Computed values

rhombohedral indium gallium zinc oxide (R3m), substitutional Sc impurity at the Zn site, ordered cell, defect charge +1 by r2SCAN + T-matrix (remark: not checked against measurements; the defect's scattering is probably a little low; a charged defect's resonance can depend on the cell's size; the real, disordered material conducts heat much less well) => frequency of the lowest phonon-scattering resonance, sharp or broad, determined from scattering phase shifts 3.0 THz
alpha-Al2O3 (R-3c), P on Al's site, charge +2 by HSE06 (partly with r2SCAN force constants) + T-matrix (remark: not checked against measurements; the defect's scattering is probably a little low; a charged defect's resonance can depend on the cell's size) => frequency of the lowest phonon-scattering resonance, sharp or broad, determined from scattering phase shifts 11 THz
gallium arsenide, substitutional Be impurity at the Ga site, net charge -1 e by HSE06 (partly with r2SCAN force constants) + T-matrix (remark: not checked against measurements; the defect's scattering is probably a little low; a charged defect's resonance can depend on the cell's size) => frequency of the lowest phonon-scattering resonance, sharp or broad, determined from scattering phase shifts 3.6 THz
rutile germanium dioxide (P4₂/mnm), substitutional N impurity at the O site, net charge -1 e by r2SCAN + T-matrix (remark: not checked against measurements; the defect's scattering is probably a little low; a charged defect's resonance can depend on the cell's size) => frequency of the lowest phonon-scattering resonance, sharp or broad, determined from scattering phase shifts 6.3 THz
diamond cubic Si (Fd-3m), O on Si's site, neutral, O relaxed off the site, like an interstitial beside a vacancy by PBEsol (partly with r2SCAN force constants) + T-matrix (remark: not checked against measurements; from a small supercell, whose images affect the defect strongly) => frequency of the lowest phonon-scattering resonance, sharp or broad, determined from scattering phase shifts 1.8 THz
zinc-blende boron nitride, substitutional O impurity at the N site, net charge +1 e by HSE06 (partly with r2SCAN force constants) + T-matrix (remark: not checked against measurements; the defect's scattering is probably a little low; a charged defect's resonance can depend on the cell's size) => frequency of the lowest phonon-scattering resonance, sharp or broad, determined from scattering phase shifts 18 THz
4H-silicon carbide, substitutional Fe impurity at the C site, 4H structure, C(k) site, charge state 0, Fe off-site as in an interstitial–vacancy complex by r2SCAN + T-matrix (remark: not checked against measurements) => frequency of the lowest phonon-scattering resonance, sharp or broad, determined from scattering phase shifts 4.2 THz
ZnTe (F-43m), Al on Zn's site, charge +1 by PBEsol (partly with r2SCAN force constants) + T-matrix (remark: not checked against measurements; the defect's scattering is probably a little low; a charged defect's resonance can depend on the cell's size) => frequency of the lowest phonon-scattering resonance, sharp or broad, determined from scattering phase shifts 2.3 THz
monoclinic HfO2 (P21/c), Cu on Hf's site, charge -2, 1 unpaired electron, Cu relaxed off the site by r2SCAN + T-matrix (remark: not checked against measurements; the defect's scattering is probably a little low; a charged defect's resonance can depend on the cell's size; leaves out scattering by the defect's spin or reorientation; the host's anharmonic force constants fit less well than usual) => frequency of the lowest phonon-scattering resonance, sharp or broad, determined from scattering phase shifts 3.0 THz
cubic carbon (Fd3̄m), substitutional Au atom, net charge: -1, number of unpaired electrons: 2 by r2SCAN + T-matrix (remark: not checked against measurements; leaves out scattering by the defect's spin or reorientation; rough, as its spin state depends on the k-points) => frequency of the lowest phonon-scattering resonance, sharp or broad, determined from scattering phase shifts 3.2 THz
bixbyite indium oxide (Ia3̄), substitutional Se impurity at the O site, q = +4, Se displaced from the lattice site on relaxation, similar to a vacancy–interstitial complex by r2SCAN + T-matrix (remark: not checked against measurements; the defect's scattering is probably a little low; a charged defect's resonance can depend on the cell's size) => frequency of the lowest phonon-scattering resonance, sharp or broad, determined from scattering phase shifts 1.8 THz
beta-Si3N4 (P63/m), Fe on Si's site, charge -2, 4 unpaired electrons by PBEsol (partly with r2SCAN force constants) + T-matrix (remark: not checked against measurements; the defect's scattering is probably a little low; a charged defect's resonance can depend on the cell's size; leaves out scattering by the defect's spin or reorientation; this method makes the pure crystal's conductivity far too high; sensitive to a small gap between the defect's levels) => frequency of the lowest phonon-scattering resonance, sharp or broad, determined from scattering phase shifts 3.2 THz
indium phosphide, C in an interstitial position, neutral charge state, spin magnetic moment 2 μ_B by PBEsol (partly with r2SCAN force constants) + T-matrix (remark: not checked against measurements; leaves out scattering by the defect's spin or reorientation) => frequency of the lowest phonon-scattering resonance, sharp or broad, determined from scattering phase shifts 1.4 THz
cubic boron arsenide (F4̄3m), substitutional Sb impurity at the B site, net charge +2 e by PBEsol (partly with r2SCAN force constants) + T-matrix (remark: not checked against measurements; from a small supercell, whose images affect the defect strongly) => frequency of the lowest phonon-scattering resonance, sharp or broad, determined from scattering phase shifts 2.9 THz
cubic boron phosphide, Cl in an interstitial position, net charge +1 e by r2SCAN + T-matrix (remark: not checked against measurements) => frequency of the lowest phonon-scattering resonance, sharp or broad, determined from scattering phase shifts 2.8 THz
aluminum arsenide, arsenic vacancies, net charge +1 e by HSE06 (partly with r2SCAN force constants) + T-matrix (remark: not checked against measurements; the defect's scattering is probably a little low; a charged defect's resonance can depend on the cell's size; a lower structure may have been missed; this charge state may not be the stable one; rough, as an atom is too loosely held to be harmonic) => frequency of the lowest phonon-scattering resonance, sharp or broad, determined from scattering phase shifts 0.95 THz
MgO (Fm-3m), Nb on Mg's site, neutral, 3 unpaired electrons by r2SCAN + T-matrix (remark: not checked against measurements; leaves out scattering by the defect's spin or reorientation) => frequency of the lowest phonon-scattering resonance, sharp or broad, determined from scattering phase shifts 6.2 THz
β-gallium oxide, substitutional P impurity at the Ga site, tetrahedral gallium position, defect charge +2 by r2SCAN + T-matrix (remark: not checked against measurements; the defect's scattering is probably a little low; a charged defect's resonance can depend on the cell's size) => frequency of the lowest phonon-scattering resonance, sharp or broad, determined from scattering phase shifts 3.7 THz
wurtzite beryllium oxide, substitutional Si impurity at the Be site, neutral charge state by HSE06 (partly with r2SCAN force constants) + T-matrix (remark: not checked against measurements) => frequency of the lowest phonon-scattering resonance, sharp or broad, determined from scattering phase shifts 3.4 THz
aluminum nitride, Ru in an interstitial position, net charge +2 e by r2SCAN + T-matrix (remark: not checked against measurements; the defect's scattering is probably a little low; a charged defect's resonance can depend on the cell's size) => frequency of the lowest phonon-scattering resonance, sharp or broad, determined from scattering phase shifts 6.1 THz
germanium, Zn in an interstitial position, neutral charge state by HSE06 (partly with r2SCAN force constants) + T-matrix (remark: not checked against measurements; from a small supercell, whose images affect the defect strongly) => frequency of the lowest phonon-scattering resonance, sharp or broad, determined from scattering phase shifts 1.8 THz
rutile tin dioxide (P4₂/mnm), substitutional P impurity at the Sn site, net charge +1 e by HSE06 (partly with r2SCAN force constants) + T-matrix (remark: not checked against measurements; the defect's scattering is probably a little low; a charged defect's resonance can depend on the cell's size) => frequency of the lowest phonon-scattering resonance, sharp or broad, determined from scattering phase shifts 4.6 THz